First-principles data

addition of one C3H2O4²⁻ to aqueous [Fe(C3H2O4)2(H2O)2]⁻, giving [Fe(C3H2O4)3]³⁻ with release of 2 H2O, ligand, in any protonation state: malonate / LC-ωPBE-D3(BJ)/SMD//B3LYP-D4 with no outer waters (remark: the same calculation in ωB97M-V/SMD missed its lab check; the method's mean absolute error on like measurements is 10.4 log units) / log K for binding at 25 °C: 12.9
complexation equilibrium [Cr(C2H3O2)(H2O)5]²⁺ + C2H3O2⁻ ⇌ [Cr(C2H3O2)2(H2O)4]⁺ + H2O in water, ligand, in any protonation state: acetate / PBE0-D3(BJ)/SMD//B3LYP-D4 with 12 explicit outer waters (remark: the same calculation in ωB97M-V/SMD missed its lab check; the method's mean absolute error on like measurements is 3.3 log units) / log K for binding at 25 °C: 4.4
reaction of [Mo(H2O)6]³⁺ with C2H3O2⁻ in water to give [Mo(C2H3O2)(H2O)5]²⁺ and H2O, ligand, in any protonation state: acetate / r2SCAN-D4/SMD//B3LYP-D4 with no outer waters (remark: the same calculation in ωB97M-V/SMD missed its lab check; the method's mean absolute error on like measurements is 10.1 log units) / log K for binding at 25 °C: 15.2
reaction [Ga(C3H4N2)2(H2O)4]³⁺ + C3H4N2 ⇌ [Ga(C3H4N2)3(H2O)3]³⁺ + H2O in aqueous solution, ligand, in any protonation state: imidazole / PBE0-D3(BJ)/SMD//B3LYP-D4 with no outer waters (remark: the same calculation in ωB97M-V/SMD missed its lab check; the method's mean absolute error on like measurements is 10.0 log units) / log K for binding at 25 °C: 6.9
[La(C2H4NO2)(H2O)8]²⁺ + C2H4NO2⁻ = [La(C2H4NO2)2(H2O)5]⁺ + 3 H2O (aqueous), ligand, in any protonation state: glycinate / PBE0-D3(BJ)/SMD//B3LYP-D4 with 12 explicit outer waters (remark: the same calculation in ωB97M-V/SMD missed its lab check; the method's mean absolute error on like measurements is 3.3 log units) / log K for binding at 25 °C: 4.5
reaction [Ir(H2O)6]³⁺ + C3H2O4²⁻ ⇌ [Ir(C3H2O4)(H2O)4]⁺ + 2 H2O in aqueous solution, ligand, in any protonation state: malonate / ωB97M-V/C-PCM//B3LYP-D4 with no outer waters (remark: the same calculation in ωB97M-V/SMD missed its lab check) / log K for binding at 25 °C: 40.7
formation of [Pb(C2O4)2(H2O)]²⁻ from [Pb(C2O4)(H2O)3] and C2O4²⁻ with release of 2 H2O in aqueous solution, ligand, in any protonation state: oxalate / ωB97M-V/SMD//B3LYP-D4 with 12 explicit outer waters (remark: this method missed its lab check; the method's mean absolute error on like measurements is 2.5 log units) / log K for binding at 25 °C: 1.8 / standard reaction Gibbs energy at 25 °C: -10.5 kJ/mol
aqueous equilibrium [Sc(H2O)7]³⁺ + Cl⁻ ⇌ [ScCl(H2O)5]²⁺ + 2 H2O / PBE0-D3(BJ)/SMD//B3LYP-D4 with no outer waters (remark: the same calculation in ωB97M-V/SMD missed its lab check; the method's mean absolute error on like measurements is 10.0 log units) / log K for binding at 25 °C: 11.4
[Cu(H2O)6]²⁺ + C6H5O3⁻ = [Cu(C6H5O3)(H2O)4]⁺ + 2 H2O (aqueous), ligand, in any protonation state: maltolate / PBE0-D3(BJ)/SMD//B3LYP-D4 with 12 explicit outer waters (remark: the same calculation in ωB97M-V/SMD missed its lab check; the method's mean absolute error on like measurements is 3.3 log units) / log K for binding at 25 °C: 11.7
C5H7O2⁻ binding to [Ir(H2O)6]³⁺ in water to give [Ir(C5H7O2)(H2O)4]²⁺ with release of 2 H2O, ligand, in any protonation state: acetylacetonate / LC-ωPBE-D3(BJ)/SMD//B3LYP-D4 with no outer waters (remark: the same calculation in ωB97M-V/SMD missed its lab check; the method's mean absolute error on like measurements is 10.4 log units) / log K for binding at 25 °C: 29.5
reaction [Hg(C3H4N2)(H2O)5]²⁺ + C3H4N2 ⇌ [Hg(C3H4N2)2(H2O)2]²⁺ + 3 H2O in aqueous solution, ligand, in any protonation state: imidazole / LC-ωPBE-D3(BJ)/SMD//B3LYP-D4 with no outer waters (remark: the same calculation in ωB97M-V/SMD missed its lab check; the method's mean absolute error on like measurements is 10.4 log units) / log K for binding at 25 °C: 14.4
complexation equilibrium [Y(H3SiO4)(H2O)7]²⁺ + H3SiO4⁻ ⇌ [Y(H3SiO4)2(H2O)6]⁺ + H2O in water, ligand, in any protonation state: silicate / ωB97M-V/SMD//B3LYP-D4 with 12 explicit outer waters (remark: this method missed its lab check; the method's mean absolute error on like measurements is 2.5 log units) / log K for binding at 25 °C: 6.6 / standard reaction Gibbs energy at 25 °C: -37.9 kJ/mol
complexation equilibrium [Ce(H3SiO4)(H2O)7]²⁺ + H3SiO4⁻ ⇌ [Ce(H3SiO4)2(H2O)6]⁺ + H2O in water, ligand, in any protonation state: silicate / ωB97M-V/C-PCM//B3LYP-D4 with no outer waters (remark: the same calculation in ωB97M-V/SMD missed its lab check) / log K for binding at 25 °C: 15.9
[Bi(H3SiO4)(H2O)7]²⁺ + H3SiO4⁻ = [Bi(H3SiO4)2(H2O)3]⁺ + 4 H2O (aqueous), ligand, in any protonation state: silicate / PBE0-D3(BJ)/SMD//B3LYP-D4 with no outer waters (remark: the same calculation in ωB97M-V/SMD missed its lab check; the method's mean absolute error on like measurements is 10.0 log units) / log K for binding at 25 °C: 19.0
the aqueous equilibrium [VO(H2O)5]²⁺ + C2H6O7P2²⁻ ⇌ [VO(C2H6O7P2)(H2O)3] + 2 H2O, ligand, in any protonation state: 1-hydroxyethane-1,1-diphosphonate / PBE0-D3(BJ)/SMD//B3LYP-D4 with no outer waters (remark: the same calculation in ωB97M-V/SMD missed its lab check; the method's mean absolute error on like measurements is 10.0 log units) / log K for binding at 25 °C: 21.1
formation of [Pt(C3H2O4)2]²⁻ from [Pt(C3H2O4)(H2O)2] and C3H2O4²⁻ with release of 2 H2O in aqueous solution, ligand, in any protonation state: malonate / ωB97M-V/SMD//B3LYP-D4 with 12 explicit outer waters (remark: this method missed its lab check; the method's mean absolute error on like measurements is 2.5 log units) / log K for binding at 25 °C: 6.4 / standard reaction Gibbs energy at 25 °C: -36.6 kJ/mol
formation of [In(C6H18N4)(H2O)2]³⁺ from [In(H2O)6]³⁺ and C6H18N4 in aqueous solution with release of 4 H2O, ligand, in any protonation state: triethylenetetramine / LC-ωPBE-D3(BJ)/SMD//B3LYP-D4 with no outer waters (remark: the same calculation in ωB97M-V/SMD missed its lab check; the method's mean absolute error on like measurements is 10.4 log units) / log K for binding at 25 °C: 38.4
coordination of the NO3⁻ anion to [Sn(NO3)(H2O)3]⁺ in water to yield neutral [Sn(NO3)2(H2O)2] and release one H2O, ligand, in any protonation state: nitrate / ωB97M-V/SMD//B3LYP-D4 with no outer waters (remark: this method missed its lab check; the method's mean absolute error on like measurements is 9.3 log units) / log K for binding at 25 °C: 1.7 / standard reaction Gibbs energy at 25 °C: -9.7 kJ/mol
aqueous equilibrium [Ce(H2O)9]⁴⁺ + NO3⁻ ⇌ [Ce(NO3)(H2O)8]³⁺ + H2O, ligand, in any protonation state: nitrate / PBE0-D3(BJ)/SMD//B3LYP-D4 with 12 explicit outer waters (remark: the same calculation in ωB97M-V/SMD missed its lab check; the method's mean absolute error on like measurements is 3.3 log units) / log K for binding at 25 °C: 1.0
reaction [Al(H2O)6]³⁺ + C8H4O4²⁻ ⇌ [Al(C8H4O4)(H2O)4]⁺ + 2 H2O in aqueous solution, ligand, in any protonation state: phthalate / LC-ωPBE-D3(BJ)/SMD//B3LYP-D4 with no outer waters (remark: the same calculation in ωB97M-V/SMD missed its lab check; the method's mean absolute error on like measurements is 10.4 log units) / log K for binding at 25 °C: 22.0
[Cu(H2O)6]²⁺ + C7H6N2 ⇌ [Cu(C7H6N2)(H2O)5]²⁺ + H2O in water, ligand, in any protonation state: benzimidazole / r2SCAN-D4/SMD//B3LYP-D4 with 12 explicit outer waters (remark: the same calculation in ωB97M-V/SMD missed its lab check; the method's mean absolute error on like measurements is 2.9 log units) / log K for binding at 25 °C: 5.7
[Bi(NO3)(H2O)7]²⁺ + NO3⁻ = [Bi(NO3)2(H2O)4]⁺ + 3 H2O (aqueous), ligand, in any protonation state: nitrate / ωB97M-V/C-PCM//B3LYP-D4 with no outer waters (remark: the same calculation in ωB97M-V/SMD missed its lab check) / log K for binding at 25 °C: 5.5
formation of [Ce(C2H6O2)(H2O)6]³⁺ from [Ce(H2O)8]³⁺ and C2H6O2 in aqueous solution with release of 2 H2O, ligand, in any protonation state: ethylene glycol / PBE0-D3(BJ)/SMD//B3LYP-D4 with no outer waters (remark: the same calculation in ωB97M-V/SMD missed its lab check; the method's mean absolute error on like measurements is 10.0 log units) / log K for binding at 25 °C: -0.1
ligand exchange [Au(C3H4N2)(H2O)]⁺ + C3H4N2 → [Au(C3H4N2)2]⁺ + H2O in water, ligand, in any protonation state: pyrazole / ωB97M-V/SMD//B3LYP-D4 with 12 explicit outer waters plus a DLPNO-CCSD(T) correction found without them (remark: the same calculation in ωB97M-V/SMD missed its lab check; the method's mean absolute error on like measurements is 2.3 log units) / log K for binding at 25 °C: 9.9